harmonic transition-state theory on RPBE//rev-vdW-DF2 predicts that the reaction CH3CHCH2* → CH3CHCH* + H* on Rh(100) has a log10 of the forward rate constant in s⁻¹ (200 °C) of 9.5, a log10 of the forward rate constant in s⁻¹ (300 °C) of 10.1, a log10 of the forward rate constant in s⁻¹ (400 °C) of 10.5, a log10 of the backward rate constant in s⁻¹ (300 °C, per site at unit coverages) of 8.6 and a log10 of the reaction probability per collision from the gas (300 °C) of -3.5.